Calculated properties

* Ge$_2$SnTiO$_6$ (space group #123): DFT (PBEsol) (remark: doubtful) hole mass (harmonic mean over directions) 1.384 m_e
* CaMgAsI (space group #25): DFT (PBE) (remark: doubtful) hole mass (harmonic mean over directions) 1.922 m_e